First-principles data

The neutral point defect Ru_Y in LaYRu₄ (space group F-43m, cubic) (pure-element reservoirs, 24-atom supercell) was studied in r²SCAN+SOC, where its formation energy E_f equals 3.6 eV.

Hf₃Zr₄TiN₈ (space group Cm, monoclinic) was studied in r²SCAN+SOC, where its mean density of states in a window of roughly ±0.4 eV centred on EF equals 0.331 states/eV per atom.